{"compound": "Zr4NbN4", "space_group": "I4/m, tetragonal", "method": "r2SCAN", "crystal density [g/cm^3]": 7.288, "avg. NN distance rNN [Å]": 2.222, "a [Å]": 7.113, "cell length c [Å]": 4.628, "mean distance between the zirconium site and the 5 closest atoms [Å]": 2.273}
{"compound": "Ag2CdSnS2Se2", "space_group": "Aem2, orthorhombic", "method": "r2SCAN", "crystal density [g/cm^3]": 5.232, "avg. NN distance rNN [Å]": 2.496, "a [Å]": 8.441, "b-axis length [Å]": 8.462, "cell length c [Å]": 11.89}
{"compound": "IrTl2AsO8", "space_group": "Cmmm, orthorhombic", "method": "r2SCAN", "crystal density [g/cm^3]": 8.993, "avg. NN distance rNN [Å]": 1.924, "a [Å]": 6.748, "b-axis length [Å]": 7.058, "cell length c [Å]": 6.233, "mean distance between the arsenic site and the 6 closest atoms [Å]": 1.871}
{"compound": "Ba3OS2", "space_group": "P-3m1, trigonal", "system": "P-3m1 order with 17% unlike pairs", "method": "HSE06", "crystal density [g/cm^3]": 4.781, "avg. NN distance rNN [Å]": 3.037, "a [Å]": 4.308, "cell length c [Å]": 21.27}
{"compound": "Cs2MgPbP2", "space_group": "P-4m2", "method": "r2SCAN", "crystal density [g/cm^3]": 4.716, "avg. NN distance rNN [Å]": 3.142, "a [Å]": 4.956, "cell length c [Å]": 8.017, "mean distance between the lead site and the 4 closest atoms [Å]": 2.814}
{"compound": "WCo3", "space_group": "R-3m, rhombohedral", "method": "r2SCAN", "crystal density [g/cm^3]": 13.18, "avg. NN distance rNN [Å]": 2.480, "a [Å]": 5.051, "cell length c [Å]": 18.50, "mean distance between the tungsten site and the 12 closest atoms [Å]": 2.532}
{"compound": "Co8BC3", "space_group": "C2/m, monoclinic", "system": "spins alternating (001) planes", "method": "PBEsol", "crystal density [g/cm^3]": 8.080, "avg. NN distance rNN [Å]": 1.878}
{"compound": "KAlSeTe", "space_group": "Cc", "method": "r2SCAN", "crystal density [g/cm^3]": 3.485, "avg. NN distance rNN [Å]": 2.658}
{"compound": "LiZn4As3", "space_group": "R-3m, rhombohedral", "method": "PBEsol", "crystal density [g/cm^3]": 5.528, "avg. NN distance rNN [Å]": 2.514, "a [Å]": 4.094, "cell length c [Å]": 30.62, "mean distance between the lithium site and the 6 closest atoms [Å]": 2.843}
{"compound": "TaPtSe4", "space_group": "P-3m1", "system": "P-3m1 order with 50% unlike pairs", "method": "r2SCAN+D3(BJ)", "crystal density [g/cm^3]": 8.495, "avg. NN distance rNN [Å]": 2.553, "a [Å]": 7.247, "cell length c [Å]": 11.89}
{"compound": "Ti10Si6C", "space_group": "P-31m, trigonal", "method": "r2SCAN", "crystal density [g/cm^3]": 4.443, "avg. NN distance rNN [Å]": 2.416, "a [Å]": 7.441, "cell length c [Å]": 5.137, "average Ti-site bond length (first coordination sphere) [Å]": 2.532}
{"compound": "Ni2AuAl", "space_group": "F-43m, cubic", "method": "r2SCAN", "crystal density [g/cm^3]": 10.96, "avg. NN distance rNN [Å]": 2.561, "a [Å]": 5.913, "mean distance between the aluminum site and the 8 closest atoms [Å]": 2.561}
{"compound": "NiCdC6N6", "space_group": "Fm-3m", "method": "PBEsol", "crystal density [g/cm^3]": 1.796, "avg. NN distance rNN [Å]": 1.295, "a [Å]": 10.66, "mean distance between the cadmium site and the 6 closest atoms [Å]": 2.310}
{"compound": "Hf5PbSe8", "space_group": "C2/m, monoclinic", "method": "r2SCAN+rVV10", "crystal density [g/cm^3]": 8.889, "avg. NN distance rNN [Å]": 2.698, "a [Å]": 28.29, "b-axis length [Å]": 3.613, "cell length c [Å]": 6.354, "lattice angle β of the conventional cell [degrees]": 95.14}
{"compound": "strontium indate", "space_group": "R-3m, rhombohedral", "method": "r2SCAN+D3(BJ)", "crystal density [g/cm^3]": 5.716, "avg. NN distance rNN [Å]": 2.117, "a [Å]": 3.741, "cell length c [Å]": 27.41, "average In-site bond length (first coordination sphere) [Å]": 1.977}
{"compound": "Y3Rh2AuIn3", "space_group": "P-62m", "method": "r2SCAN", "crystal density [g/cm^3]": 8.601, "avg. NN distance rNN [Å]": 2.889, "a [Å]": 7.656, "cell length c [Å]": 3.856, "mean distance between the gold site and the 9 closest atoms [Å]": 2.922}